Formula  Space group  Functional  Theoretical least direct gap [eV]
TlOCl  Pmmn  hybrid DFT (HSE06)  2.20
C2Cs2MgO6  R-3m  hybrid DFT (HSE06)  5.45
BaCl2  P-62m  hybrid DFT (HSE06)  5.86
SrC4O4  P4/m  DFT (r2SCAN)  2.39
AlCNSi  P3m1  hybrid DFT (HSE06)  5.40
AsH7Si7  Pm  hybrid DFT (HSE06)  2.73
iron(III) selenide (Fe2Se3)  Cc  hybrid DFT (HSE06)  1.70
GaSbCl6  P21/c  hybrid DFT (HSE06)  4.61
NaOH  P4/nmm  hybrid DFT (HSE06)  4.99
OsPdSn2Ta2  P-4m2  hybrid DFT (HSE06)  1.47
GaGe2LiN4  I-4  hybrid DFT (HSE06)  3.85
Al3N4Sc  Pmn2_1  hybrid DFT (HSE06)  5.06